PET-MAD-S 1.6 (machine-learned potential) gives rhodium gallium silicide (Rh2GaSi2) (C2/m) a max. Γ phonon freq. (computed cell) of 394.9 1/cm.
r²SCAN+D3(BJ) predicts that platinum tin selenide (PtSnSe4) (C2/m) has a max. Γ phonon freq. (computed cell) of 235.5 1/cm.
GGA-PBEsol gives Zn2CdAl3Bi3Te3 (Cm) a max. Γ phonon freq. (computed cell) of 298.1 1/cm and a formation energy referenced to the R3m phases of CdAlBiTe and ZnAlBiTe of -1.656 meV/atom.
GGA-PBEsol predicts that BaMnSO (P21/m) (same cell size and shape as BaCoSO) has a max. Γ phonon freq. (computed cell) of 641.2 1/cm.
r2SCAN meta-GGA gives Ta5NbAs2P4 (P1) a max. Γ phonon freq. (computed cell) of 404.2 1/cm and a formation energy referenced to the Fdd2 phases of Nb3AsP2 and Ta3AsP2 of -0.816 meV/atom.
MACE-MPA-0 (machine-learned potential) predicts that calcium niobium oxide (CaNbO3) (I4/mcm) has a max. Γ phonon freq. (computed cell) of 660.0 1/cm.
r2SCAN meta-GGA predicts that tin selenide (SnSe) (I4/m) has a max. Γ phonon freq. (computed cell) of 204.5 1/cm.
r2SCAN meta-GGA predicts that Fr3At2IBr3Cl3 (Cm) has a max. Γ phonon freq. (computed cell) of 234.0 1/cm and a formation energy referenced to the R3m phases of FrIBrCl and FrAtBrCl of 0.072 meV/atom.
MACE-MPA-0 (machine-learned potential) gives ruthenium carbide (RuC2) (Immm) a max. Γ phonon freq. (computed cell) of 1134 1/cm.
r2SCAN meta-GGA gives ordered Hg0.75Zn0.25Te (Pm) a max. Γ phonon freq. (computed cell) of 167.1 1/cm.
PET-MAD-S 1.6 (machine-learned potential) gives RbCdCl2Br (P4/mmm) a max. Γ phonon freq. (computed cell) of 272.1 1/cm.
GGA-PBEsol predicts that CaF2-type PtAl2 has a max. Γ phonon freq. (computed cell) of 323.7 1/cm.
r2SCAN meta-GGA predicts that MgCu2GeTe2Se2 (Fmm2) has a max. Γ phonon freq. (computed cell) of 269.8 1/cm and a formation energy referenced to the I-42m phases of MgCu2GeSe4 and MgCu2GeTe4 of 18.75 meV/atom.
r2SCAN meta-GGA predicts that CaZrGe2O7 (C2) has a max. Γ phonon freq. (computed cell) of 896.7 1/cm.
PBEsol+D3 gives Mg4AsSe2Cl (I4/mmm) a max. Γ phonon freq. (computed cell) of 273.3 1/cm.
MACE-MPA-0+D3(BJ) (machine-learned potential) predicts that Bi3SbTe6 (Cm) has a max. Γ phonon freq. (computed cell) of 167.9 1/cm and a formation energy referenced to the P-3m1 phases of Sb2Te3 and Bi2Te3 of 1.036 meV/atom.